First-principles data

Crystal	Case	Functional	Remark	Result
hydroxylated alpha-phase Al2O3 (0001) with 15.3 × 10¹⁴ bridging OH groups per cm²	O atom (in a molecule with no bond to the surface; bonded to C; one of 6 alike) of intact adsorbed dicobalt hexacarbonyl tert-butylacetylene, areal coverage of 0.73 per square nanometer	PBEsol ΔSCF on r²SCAN+rVV10 geometries	its lab check passed, but had no case like this; less sure, as electrons probably drifted into a level that the hole pulls down	core-level O 1s binding energy (from the vacuum level of the adsorbate-free surface, calibrated to one measured line) 538.58 eV; core-level O 1s binding-energy shift (relative to the substrate's own line) 4.24 eV
(101) surface of α-cristobalite SiO2 with a single-silanol density of 4.9 nm⁻²	O atom (in C8H23OSb2Si2; bonded to C and Sb; accepting an H bond from O) of the adsorbed product of the step O-Sb(OEt)2* + Sb(SiMe3)3 → O-Sb(OEt)(Sb(SiMe3)2)* + SiMe3(OEt) (earlier: Sb(OEt)3 binds at O-H and loses OEt as EtOH), areal coverage of 0.61 per square nanometer	HSE06 ΔSCF on r²SCAN+rVV10 geometries	its lab check passed, but had no case like this; the product may have lower forms; less sure, as electrons probably drifted into a level that the hole pulls down	core-level O 1s binding energy (from the vacuum level of the adsorbate-free surface, calibrated to one measured line) 537.05 eV; core-level O 1s binding-energy shift (relative to the substrate's own line) -0.90 eV
monoclinic HfO2(001) hydroxylated to 7.6 bridged OH groups/nm²	surface O atom (bonded to 2 Hf, and to Mo of the adsorbate; 0.1 Å below the adsorbate-free surface's top heavy atom; O-Hf 2.05 to 2.14 Å, O-adsorbate Mo 2.00 Å; one of 2 alike) beside the adsorbed product of the step O-H* + O-MoO2Cl* → (O)2MoO2* + HCl (earlier: MoO2Cl2 binds at O-H and loses Cl as HCl), areal coverage of 0.95 per square nanometer	HSE06 ΔSCF on r²SCAN+rVV10 geometries	its lab check passed, but had no case like this; the product may have lower forms	core-level O 1s binding energy (from the vacuum level of the adsorbate-free surface, calibrated to one measured line) 535.38 eV; core-level O 1s binding-energy shift (relative to the substrate's own line) 0.07 eV
bare rutile TiO2(110)	surface O atom (bonded to H and 2 Ti; donating an H bond to S; level with the adsorbate-free surface's top heavy atom) beside the adsorbed product of the step H2S → SH* + H* (H2S dissociates at a bond to H), coverage 0.87 per nm²	HSE06 ΔSCF on r²SCAN+rVV10 geometries	its lab check passed, but had no case like this; the product may have lower forms	core-level O 1s binding energy (from the vacuum level of the adsorbate-free surface, calibrated to one measured line) 536.98 eV; core-level O 1s binding-energy shift (relative to the substrate's own line) 0.83 eV
bare hexagonal La2O3(0001)	surface O atom (bonded to O and 3 La; 2.3 Å below the adsorbate-free surface's top heavy atom; one of 2 alike) beside reacted H2O2 (split into 2 × OH (on La)), coverage 0.83 per nm²	HSE06 ΔSCF on r²SCAN+rVV10 geometries	its lab check passed, but had no case like this; other products may be lower; a little less sure, as it converged slowly	core-level O 1s binding energy (from the vacuum level of the adsorbate-free surface, calibrated to one measured line) 536.16 eV
(111) facet of In2O3 in the bixbyite structure, hydroxylated to 3.4 bridging OH per nm²	surface O atom (bonded to H and In, and to In of the adsorbate; 0.8 Å above the adsorbate-free surface's top heavy atom) beside the adsorbed product of the step O-InMe2* + H2O2 → O-InMe(OMe)* + H2O (earlier: InMe3 binds at O-H and loses Me as CH4), areal coverage of 0.56 per square nanometer	PBEsol ΔSCF on r²SCAN+rVV10 geometries	its lab check passed, but had no case like this; the product may have lower forms	core-level O 1s binding energy (from the vacuum level of the adsorbate-free surface, calibrated to one measured line) 535.94 eV; core-level O 1s binding-energy shift (relative to the substrate's own line) 1.89 eV
bare Mo(110)	O atom (bonded to C and Si) of intact adsorbed (3-aminopropyl)triethoxysilane, coverage 0.65 per nm²	RPBE ΔSCF on r²SCAN+rVV10 geometries	its lab check passed, but had no case like this; the hole is probably overscreened in this small cell; a charge-transfer final state, so the main line may lie higher	core-level O 1s binding energy (from the Fermi level, calibrated to one measured line) 532.92 eV
bare Ir(111) slab	O atom (bonded to H and C, and to Ir of the surface) of intact adsorbed tBuOH, areal coverage of 0.98 per square nanometer	PBEsol ΔSCF on r²SCAN+rVV10 geometries	its lab check passed, but had no case like this	core-level O 1s binding energy (from the Fermi level, calibrated to one measured line) 532.41 eV
O(2×2)/Ru(0001) surface with hcp-site O at 1/4 ML coverage	surface O atom (bonded to 3 Ru, and to In of the adsorbate; 0.1 Å above the adsorbate-free surface's top heavy atom) beside the adsorbed product of the step InMe3 → InMe2* + Me*, areal coverage of 0.99 per square nanometer	PBEsol ΔSCF on r²SCAN+rVV10 geometries	its lab check passed, but had no case like this; the product may have lower forms	core-level O 1s binding energy (from the Fermi level, calibrated to one measured line) 530.94 eV
TiN(111) with a complete NH monolayer at the would-be N positions	O atom (bonded to C) of intact adsorbed CO, areal coverage of 1.08 per square nanometer	PBEsol ΔSCF on r²SCAN+rVV10 geometries	its lab check passed, but had no case like this; an idealized termination; a bond of the surface opens; the hole is probably overscreened in this small cell	core-level O 1s binding energy (from the Fermi level, calibrated to one measured line) 533.65 eV
bare, unpassivated (110) GaAs	O atom (bonded to H and O, and to Ga of the surface) of intact adsorbed H2O2, areal coverage of 0.74 per square nanometer	PBEsol ΔSCF on r²SCAN+rVV10 geometries	its lab check passed, but had no case like this; at best metastable, as a reacted form is lower; less sure, as electrons probably drifted into a level that the hole pulls down	core-level O 1s binding energy (from the vacuum level of the adsorbate-free surface, calibrated to one measured line) 538.67 eV
bare Cu2O(111)	surface O atom (bonded to 3 Cu, and to Al of the adsorbate; 0.4 Å below the adsorbate-free surface's top heavy atom) beside reacted AlMe2Cl (split into CH3AlCl (on Cu and O) and CH3O (with O from the slab, with no bond to the surface)), coverage 0.81 per nm²	r²SCAN ΔSCF on r²SCAN+rVV10 geometries	its lab check passed, but had no case like this; another termination may be more stable; the surface is metastable, as it has a lower form; other products may be lower	core-level O 1s binding energy (from the vacuum level of the adsorbate-free surface, calibrated to one measured line) 536.27 eV; core-level O 1s binding-energy shift (relative to the substrate's own line) 0.54 eV; initial-state part of the O 1s shift (relative to the substrate's own line) 0.01 eV; final-state (screening) part of the O 1s shift (relative to the substrate's own line) 0.53 eV